First-principles data

gaseous RuH4 (name: ruthenium tetrahydride) was studied in ωB97X-D3(BJ), where its E_ZPE equals 0.793 eV, its lowest harmonic frequency equals 566 cm⁻¹ and its maximum harmonic wavenumber ν̃_max equals 2420 cm⁻¹.

gaseous HfCl2(NH3) (name: amminedichlorohafnium) was studied in ωB97X-D3(BJ), where its E_ZPE equals 1.092 eV, its lowest harmonic frequency equals 56 cm⁻¹ and its maximum harmonic wavenumber ν̃_max equals 3613 cm⁻¹.

Within ωB97X-D3(BJ), gaseous nHexNH2⁺ (doublet, cation of: hexylamine) is found to have an E_ZPE of 5.626 eV.

Within ωB97X-D3(BJ), gaseous Si(OH)3⁻ (singlet, anion of: trihydroxosilicon) is found to have an E_ZPE of 1.118 eV, a lowest harmonic frequency of 146 cm⁻¹ and a maximum harmonic wavenumber ν̃_max of 3911 cm⁻¹.

Within ωB97X-D3(BJ), gaseous HfMe3⁺ (singlet, cation of: trimethylhafnium) is found to have an E_ZPE of 2.782 eV.

Within ωB97X-D3(BJ), gaseous BClBr⁺ (singlet, cation of: bromochloroboron) is found to have an E_ZPE of 0.153 eV.

gaseous CF3OCH3⁺ (doublet, cation of: methyl trifluoromethyl ether) was studied in ωB97X-D3(BJ), where its E_ZPE equals 1.452 eV.

gaseous MoCl2(CO)2⁻ (doublet, anion of: dicarbonyldichloromolybdenum) was studied in ωB97X-D3(BJ), where its E_ZPE equals 0.495 eV, its lowest harmonic frequency equals 57 cm⁻¹ and its maximum harmonic wavenumber ν̃_max equals 1999 cm⁻¹.

gaseous SeMe(vinyl) (name: methyl(vinyl)selenium) was studied in ωB97X-D3(BJ), where its E_ZPE equals 2.200 eV.

Within ωB97X-D3(BJ), gaseous Si(allyl)Me3 (name: (allyl)trimethylsilane) is found to have an E_ZPE of 4.965 eV.

gaseous MoO (name: molybdenum monoxide) was studied in ωB97X-D3(BJ), where its E_ZPE equals 0.063 eV and its harmonic vibrational wavenumber equals 1014 cm⁻¹.

gaseous SiMe(OMe)⁺ (doublet, cation of: methoxo(methyl)silicon) was studied in ωB97X-D3(BJ), where its E_ZPE equals 2.148 eV.